Computed values

Compound & Space group & Case & Method & Remark & Result \\
\hline
hexagonal Th₇Te₁₂ & P-6 & V_{Te}⁰ center (site 3 of 4), 38-atom cell, Te-rich & DFT-PBEsol & - & formation energy 3.09 eV \\
monoclinic ordered InSe₀.₇₅S₀.₂₅ & Pm & 2D sheet, 1 layer & G0W0+BSE & - & Eb^exc of the direct-exciton ground state 0.548 eV \\
Ba8V7O22 & R-3m & - & DFT (r2SCAN) & doubtful: the run may have ended in a false, metastable or unconverged electronic or spin state & near-Fermi-level density of states (DOS, window half-width ≈ 0.4 eV) 0.193 states/eV per atom; electron spin polarization in an energy window around EF 87.40 % \\
Zr2RhAu6 & C2/m & (001) surface, 12.5 Å film & HSE12s & - & near-Fermi-level density of states (DOS, window half-width ≈ 0.2 eV) 0.441 states/eV per atom \\
tetragonal ZrW₂MoN₂ & P4mm & (110) face, 4.3 Å film & DFT (r2SCAN) & - & surface energy 1.85 J/m2 \\
monoclinic SiO₂ & C2/m & Li_{Si} center (site 1 of 2), 1 in 12 & mBJ & - & net μ_spin per cell 1 Bohr magnetons; largest local spin magnetic moment μ_spin 0.456 Bohr magnetons \\
monoclinic MnFe₃Co₁₀ & Pm & - & MACE-MPA-0 (machine-learned potential) & - & volume per atom 11.1 Å3/atom \\
trigonal Ba₃In₂WO₉ & P-3m1 & In_{Ba}⁰ center (site 2 of 2), 45-atom cell, from the pure elements & DFT (r2SCAN) & - & formation energy 5.06 eV \\